Computed values

r2SCAN molecular dynamics run on bare monoclinic ZrO2(-111), recoil ejection of O from the surface, kick along the outward normal to the O atom, which has 3 O-Zr bonds to the surface and lies 0.45 Å below the highest atom, 1.33 nm² cell at 0 K, one trajectory after a recoil of 10.53 eV finished: elevation of O relative to its starting height at an elapsed time of 56.19 fs = 3.53 Å, elevation of O relative to its starting height at an elapsed time of 70.68 fs = 4.04 Å
r2SCAN molecular dynamics run on α-cristobalite SiO2(101) with 4.9 F per nm², recoil ejection of O from the surface, kick 25° from the outward normal at a random open azimuth to the O atom, which has 2 O-Si bonds to the surface and lies 1.42 Å below the highest atom, 1.63 nm² cell at 0 K, one trajectory after a recoil of 14.03 eV finished: elevation of O relative to its starting height at an elapsed time of 57.24 fs = 3.52 Å
r2SCAN molecular dynamics run on rearranged form of bare β-Ga2O3(010), recoil ejection of O from the surface, kick along the outward normal to the O atom, which has 2 O-Ga bonds to the surface and is outermost, 1.37 nm² cell at 0 K, one trajectory after a recoil of 8.276 eV finished: elevation of O relative to its starting height at an elapsed time of 5.54 fs = 0.54 Å, elevation of O relative to its starting height at an elapsed time of 11.92 fs = 1.06 Å, elevation of O relative to its starting height at an elapsed time of 19.72 fs = 1.58 Å, elevation of O relative to its starting height at an elapsed time of 28.7 fs = 2.06 Å, elevation of O relative to its starting height at an elapsed time of 40.56 fs = 2.57 Å, elevation of O relative to its starting height at an elapsed time of 53.91 fs = 3.01 Å
r2SCAN molecular dynamics run on rearranged form of bare monoclinic HfO2(001), recoil ejection of O from the surface, 10.43 eV primary knock-on atom O in the topmost position, 2 O–Hf bonds to the slab, directed along the normal toward vacuum, 1.06 nm² cell, 0 K, one simulation finished: elevation of O relative to its starting height at an elapsed time of 4.94 fs = 0.54 Å, elevation of O relative to its starting height at an elapsed time of 10.77 fs = 1.07 Å, elevation of O relative to its starting height at an elapsed time of 17.06 fs = 1.50 Å, elevation of O relative to its starting height at an elapsed time of 26.51 fs = 2.03 Å, elevation of O relative to its starting height at an elapsed time of 38.19 fs = 2.55 Å, elevation of O relative to its starting height at an elapsed time of 52.41 fs = 3.06 Å
r2SCAN molecular dynamics run on bare wurtzite ZnO(10-10), recoil ejection of O from the surface, 7.07 eV primary knock-on atom O in the topmost position, 3 O–Zn bonds to the slab, directed along the normal toward vacuum, 1.34 nm² cell, 0 K, one simulation finished: elevation of O relative to its starting height at an elapsed time of 82.11 fs = 3.51 Å